CoAlGe in P4/nmm, -1% biaxial strain parallel to (110) by PBEsol → average DOS within approximately ±0.2 eV of the Fermi level 0.468 states/eV per atom, spin polarisation of the electronic states near the Fermi level 20.12 %, highest spin moment of any atom 0.403 Bohr magnetons, strain energy per atom 2.365 meV/atom, average in-plane normal stress (+ tensile, − compressive) -2.922 GPa
HfPt3 in Pm-3m, on the lattice of VPt3 by BEEF-vdW → average DOS within approximately ±0.2 eV of the Fermi level 0.070 states/eV per atom
NbRuRhAl in I-4m2 by LDA → average DOS within approximately ±0.2 eV of the Fermi level 0.389 states/eV per atom, mean carrier speed at the Fermi energy 5.181 10⁵ m/s
Mn<sub>2</sub>Fe<sub>3</sub> in Fmmm, pressurized to 12 GPa by PBEsol → average DOS within approximately ±0.2 eV of the Fermi level 1.326 states/eV per atom, spin polarisation of the electronic states near the Fermi level 39.61 %, highest spin moment of any atom 2.142 Bohr magnetons
Ta<sub>7</sub>Pt in I4/mmm, uniaxial [100] strain of -1.5% by PBEsol → average DOS within approximately ±0.2 eV of the Fermi level 0.678 states/eV per atom, strain energy per atom 2.941 meV/atom, uniaxial normal stress (compression negative) -3.506 GPa
Ti<sub>3</sub>MoIr<sub>2</sub> in Cmmm by BLYP → average DOS within approximately ±0.2 eV of the Fermi level 0.459 states/eV per atom
AgNiP in I4/mmm by WC → average DOS within approximately ±0.2 eV of the Fermi level 0.642 states/eV per atom
Zr<sub>2</sub>Zn<sub>3</sub>Al in Pmm2 by HSE12s → average DOS within approximately ±0.2 eV of the Fermi level 0.388 states/eV per atom
AlScZr<sub>2</sub> in Pmm2 by HSE06 → average DOS within approximately ±0.2 eV of the Fermi level 1.079 states/eV per atom, mean carrier speed at the Fermi energy 2.474 10⁵ m/s
TiNb in Imma by PBEsol → average DOS within approximately ±0.2 eV of the Fermi level 1.579 states/eV per atom, mean carrier speed at the Fermi energy 3.075 10⁵ m/s, directionally averaged bare plasma frequency 5.457 eV, ρ × λ (directional average) 6.149 10⁻¹⁶ Ω m²
ScNbCo4 in F-43m, +1% biaxial strain in the (110) plane by AM05 → average DOS within approximately ±0.2 eV of the Fermi level 1.318 states/eV per atom
Rh<sub>2</sub>PtGa in P4/mmm, cell parameters taken from Rh<sub>2</sub>PtSn by LDA → average DOS within approximately ±0.2 eV of the Fermi level 1.016 states/eV per atom, mean carrier speed at the Fermi energy 3.421 10⁵ m/s
In<sub>4</sub>NAs<sub>3</sub> in P3m1 by vdW-DF → average DOS within approximately ±0.2 eV of the Fermi level 0.117 states/eV per atom
Ti<sub>2</sub>Zr<sub>4</sub>B<sub>3</sub>C in C2, cell parameters taken from Hf<sub>2</sub>Zr<sub>4</sub>B<sub>3</sub>C by WC → average DOS within approximately ±0.2 eV of the Fermi level 0.669 states/eV per atom
Ba<sub>2</sub>Au<sub>4</sub>ZnGaIn<sub>2</sub> in C222 by HISS → average DOS within approximately ±0.2 eV of the Fermi level 0.471 states/eV per atom
TaPt in P4/mmm by HSEsol → average DOS within approximately ±0.2 eV of the Fermi level 0.368 states/eV per atom, mean carrier speed at the Fermi energy 8.891 10⁵ m/s
Y2CuAu in Fm-3m, on the lattice of Y2CuGa by LAK → average DOS within approximately ±0.2 eV of the Fermi level 0.532 states/eV per atom, mean carrier speed at the Fermi energy 5.128 10⁵ m/s
V<sub>6</sub>ZnSb in Pm-3 by optB86b-vdW → average DOS within approximately ±0.2 eV of the Fermi level 1.744 states/eV per atom
CuAgHgSnSe2Te2 in C2, +0.8% biaxial strain in the (010) plane by r2SCAN → average DOS within approximately ±0.2 eV of the Fermi level 0.078 states/eV per atom, strain energy per atom 0.520 meV/atom, average in-plane normal stress (+ tensile, − compressive) 0.348 GPa
Ni<sub>4</sub>N in Pm-3m by optB88-vdW+SOC → average DOS within approximately ±0.2 eV of the Fermi level 1.595 states/eV per atom, highest spin moment of any atom 0.609 Bohr magnetons, largest orbital moment magnitude on any atom 0.092 Bohr magnetons
delta-Al<sub>3</sub>Ni<sub>2</sub> in P-3m1, under +1.5% shear between [0001] and [11-20] by PBEsol → average DOS within approximately ±0.2 eV of the Fermi level 0.260 states/eV per atom, strain energy per atom 0.862 meV/atom, shear stress 1.395 GPa
MnNi<sub>5</sub> in Cmmm by OFR2 → average DOS within approximately ±0.2 eV of the Fermi level 0.865 states/eV per atom, spin polarisation of the electronic states near the Fermi level -42.11 %, highest spin moment of any atom 3.411 Bohr magnetons
L12 ZrRh<sub>3</sub>, +1.2% biaxial strain parallel to (111) by SCAN → average DOS within approximately ±0.2 eV of the Fermi level 0.821 states/eV per atom, mean carrier speed at the Fermi energy 4.574 10⁵ m/s, strain energy per atom 6.461 meV/atom, average in-plane normal stress (+ tensile, − compressive) 5.683 GPa
B4N2PAs in P3m1, at 12 GPa by WC → average DOS within approximately ±0.2 eV of the Fermi level 0.074 states/eV per atom